DFT results

formula	system	theory	remark	result
ruthenium (0001) surface with an ordered (2×2) oxygen adlayer in hcp hollows at 1/4 monolayer coverage	MoCl5 adsorbed on a full inhibitor layer of aniline (bound by aniline → C6H6N* + ½ H2; 4.0 per nm²), less one molecule per cell,, slab cell with a surface area of 1.76 nm²	transition-state theory on rev-vdW-DF2//r²SCAN+rVV10	not checked against measurements; with estimated vibrations	Arrhenius activation energy of molecular desorption (400 °C) 2.79 eV; log10 of the rate constant of molecular desorption in s⁻¹ (250 °C) -8.2; log10 of the rate constant of molecular desorption in s⁻¹ (400 °C) -2.2; log10 of the rate constant of molecular desorption in s⁻¹ (550 °C) 1.6
bare W(110)	reaction C2H6Si* → CH3* + CH3Si* at a full inhibitor layer of dichlorodimethylsilane (bound by SiMe2Cl2 → SiC2H6* + 2 Cl*; 2.0 per nm²), 1.48 nm² cell	transition-state theory on rev-vdW-DF2//r²SCAN+rVV10	r2SCAN+rVV10 missed its lab check on layers' densities and losses; other bonds change too; with estimated vibrations	Arrhenius activation energy of the forward reaction (250 °C) 0.37 eV; log10 of the rate constant of the forward reaction in s⁻¹ (250 °C) 9.7; log10 of the forward rate per site in s⁻¹, ignoring the reverse reaction (250 °C) 9.7
Mo(110) (clean surface)	(tert-butylimido)tris(dimethylamido)tantalum adsorbed on a full inhibitor layer of aniline (bound by aniline → C6H6N* + ½ H2; 2.6 per nm²), slab cell with a surface area of 1.54 nm²	transition-state theory on r²SCAN+rVV10	not checked against measurements; with estimated vibrations	Arrhenius activation energy of molecular desorption (250 °C) 0.83 eV; log10 of the prefactor of molecular desorption in s⁻¹ (250 °C) 19.8; log10 of the rate constant of molecular desorption in s⁻¹ (150 °C) 9.8; log10 of the rate constant of molecular desorption in s⁻¹ (250 °C) 11.7; log10 of the rate constant of molecular desorption in s⁻¹ (350 °C) 13.0
amorphous SiO2 with 4.1 Si-CH3 groups/nm²	reaction Mo(PhEt)2 → Mo(PhEt)* + PhEt (Mo(PhEt)2 = bis(ethylbenzene)molybdenum), surface cell area 1.45 nm², p = 10 Pa	transition-state theory on r²SCAN+rVV10	this method missed its lab check on sticking probabilities; a higher saddle may lie on the way; a lower path may exist; an unconfirmed saddle; from a constrained structure, not a true saddle; may include the release of crowding strain; one patch of a glass that a learned potential made; the slab may have a lower form	log10 of the net rate per site in s⁻¹, ignoring competing reactions (150 °C) -22.0; log10 of the net rate per site in s⁻¹, ignoring competing reactions (250 °C) -16.9; log10 of the net rate per site in s⁻¹, ignoring competing reactions (350 °C) -13.4; log10 of the net rate per site in s⁻¹, ignoring competing reactions (450 °C) -10.9